DFT results

a Si vacancy near the interface of nitrided SiO2 on the polar faces of 4H-SiC, 1.3 Å into the 4H-SiC from interface 2, the C face, (000-1), of 4H-SiC against nitrided SiO2, at a site bonded to 2 C + 2 N
functional: r2SCAN
remark: one site in one model; includes a wider rearrangement of the stack; the same calculation in HSE06 missed its lab check
effective correlation energy U for defect charge q = -1: 0.83 eV
effective correlation energy U for defect charge q = -2: 0.30 eV
effective correlation energy U for defect charge q = -3: 0.67 eV

interstitial O near the interface of a-SiO2 on a-InGaZnO4 (interface model 2), 5.2 Å into the amorphous InGaZnO4 from interface 2, bonded to 1 O at charge +2, bonded to 1 Si + 2 Zn at charge -2
functional: HISS
remark: one site in one model; the defect moves or rebonds away from this site; its depth differs with its charge; the same calculation in HSE06 missed its lab check
effective correlation energy U for defect charge q = +1: 0.74 eV
effective correlation energy U for defect charge q = 0: 0.51 eV
effective correlation energy U for defect charge q = -1: -0.15 eV